First-principles data

- MnCo4Te6 [R-3], -1% biaxial strain in the (0001) plane: hybrid DFT (HSE06) (remark: not the ground state; doubtful) energy relative to the unstrained structure 1.451 meV atom⁻¹, ⟨σ∥⟩ (tension positive) -1.002 GPa